DFT results

formula, space group, case, functional, remark, surface energy σ [J/m^2]
CoTe2(110) surface, #12, 10.0 Å film, PBEsol, -, 0.91
Ga4NiCo2Ir(11-20) surface, #166, 4.1 Å film, PET-OMat-S (machine-learned potential), -, 1.26
Ni2Ti6N(100) surface, #12, 5.0 Å film, LDA, doubtful: it includes the strain energy of another functional's geometry, 2.73
Fe3Ti2Sb2(11-20) surface, #160, 10.4 Å film, MACE-MPA-0 (machine-learned potential), -, 1.41
Al3FeTi2(10-10) surface, #194, 13.1 Å film, MACE-MPA-0 (machine-learned potential), -, 1.61
Hg2MgTe3(100) surface, #36, 20.6 Å film, r2SCAN, -, 0.12
BiCo3La3(0001) surface, #176, 10.6 Å film, PBEsol, -, 1.01
ZnIr2Hf(110) surface, #225, 11.0 Å film, vdW-DF3-opt2, doubtful: it includes the strain energy of another functional's geometry, 2.33